Simulation summary

Within r2SCAN, an In atom (neighbours O at 2.07, 2.07, 2.11, 2.22 and 2.27 Å; nearest metal Zn at 3.18 Å; 3.2 Å from the defect) at interstitial H (charge 0; as H on metal; nearest metals Zn at 1.7 Å, Zn at 1.7 Å, Ga at 2.8 Å, In at 3.1 Å and In at 3.2 Å) in a-InGaZnO4 model prepared by cooling at 3 K/ps (remark: a learned potential made the glass; the structure isn't a minimum in HSE06; this form is never the stable one in HSE06) is found to have an atomic s spin population ρ_s in the PAW sphere of -0.002 electrons, an atomic p spin population (PAW sphere) of -0.001 electrons and a d-orbital spin population in the atom's PAW sphere of 0.001 electrons.